Calculated properties

low-density amorphous structure of InGaZnO₄ at 4.75 grams per cubic centimetre, O atom (bonded to 2 Ga and 1 Zn at 1.82 to 2.14 Å), defect-free, quenched sample 2 by r²SCAN with semicore states (remark: such values missed their lab check; a learned potential made the glass) → ¹⁷O quadrupolar coupling constant C_Q -5.45 MHz